Simulation summary

## interstitial H in amorphous InGaZnO4 of low density (4.75 g/cm³), mean over samples
r²SCAN + transition-state theory results
remark: a learned potential made the glass; the activation energy is too high, to judge by measurements
log10 D_eff [cm²/s] (T = 100 °C, E_F = CBM, trapping at q = -1): -19.6
log10 D_eff [cm²/s] (T = 200 °C, E_F = CBM, trapping at q = -1): -15.8
log10 D_eff [cm²/s] (T = 300 °C, E_F = CBM, trapping at q = -1): -13.4
log10 D_eff [cm²/s] (T = 400 °C, E_F = CBM, trapping at q = -1): -11.6

## Ga vacancy near the SiO2 interface on both polar faces of Al0.25Ga0.75N, 3.9 Å into the Al0.25Ga0.75N from interface 2, the N face, (000-1), of Al0.25Ga0.75N against SiO2, at a site bonded to 4 N, Fermi level at the VBM of Al0.25Ga0.75N, against α-Ga
r²SCAN results
remark: one site in one model; the defect moves or rebonds away from this site; not checked against measurements
formation energy, charge state +2: 6.17 eV

## pristine monoclinic ZrO2(-111), C atom (in C12H10Co2O6; bonded to O, C and 2 Co) of reacted dicobalt hexacarbonyl tert-butylacetylene (rearranged), adsorbate coverage of 0.75 per nm²
HSE06 ΔSCF on r²SCAN+rVV10 geometries results
remark: its lab check passed, but had no case like this; other products may be lower; less sure, as electrons probably drifted into a level that the hole pulls down
C 1s binding energy (referenced to the vacuum level of the adsorbate-free surface, calibrated to one measured line): 291.79 eV

## adsorbate-free Ge(001)-(2×1), reaction SiF4(g) → SiF3* + F* (dissociative adsorption; the two halves go to the two atoms of one dimer) at whichever two nearby dimer atoms give the lowest path (bare Ge and bare Ge), 2.56 nm² supercell
r²SCAN+rVV10 results
Si-Ge bond length of the newly formed bond in the product: 2.34 angstrom
F-Ge bond length of the newly formed bond in the product: 1.76 angstrom

## hydroxylated α-Al2O3(0001) (15.3 bridging OH/nm²), Al atom (in C6H14AlO2; bonded to 2 O, and to 3 O of the surface) of the adsorbed product of the step O-H* + Al(OiPr)3 → O-Al(OiPr)2* + iPrOH, adsorbate coverage of 0.73 per nm²
HSE06 ΔSCF on r²SCAN+rVV10 geometries results
remark: its lab check passed, but had no case like this; its calibration, in a metal, may not carry over; the product may have lower forms
Al 2p3/2 binding energy (referenced to the vacuum level of the adsorbate-free surface, calibrated to one measured line): 77.83 eV

## cubic IrAl (Pm-3m), germanium diffusing by the vacancy mechanism, substituting for Al, as a complex with a vacant Al site
r²SCAN results
remark: not checked against measurements; the ideal crystal is unstable in this method; an upper bound; activation energies built on it missed their lab check
migration barrier in all three dimensions: 2.58 eV
highest saddle-point energy for solute jumps, relative to the most stable solute–vacancy pair: 1.61 eV

## amorphous mixed oxide of indium, gallium and zinc in the atomic proportions 1:2:1, O atom (bonded to 1 In, 1 Ga and 1 Zn; 2.92 Å from the defect) at an O vacancy holding one H (charge +1; as H on metal; the missing O was bonded to 2 Ga and 1 Zn; nearest metals Ga at 1.7 Å, Zn at 2.2 Å, Ga at 2.9 Å, Ga at 3.0 Å and Zn at 3.3 Å)
HSE06 on r²SCAN geometries results
remark: such values missed their lab check; a learned potential made the glass; includes a lasting rearrangement of the glass
¹⁷O C_Q: 5.45 MHz

## holmium-doped tetragonal HfO2 (space group P42/nmc) with Ho on 18.8% of its cation sites and compensating vacancies on 4.69% of its O sites, relaxed lattice parameters and positions (zero stress), one Hf26Ho6O61 SQS, no configurational averaging
GGA-PBEsol results
remark: not checked against measurements; the tetragonal cell is distorted, and is tetragonal only on average; nearer to cubic than to tetragonal
shortest lattice parameter of the pseudocubic cell: 5.102 angstrom
b_pc (a_pc ≤ b_pc ≤ c_pc): 5.111 angstrom
largest of the three pseudocubic cell lengths: 5.133 angstrom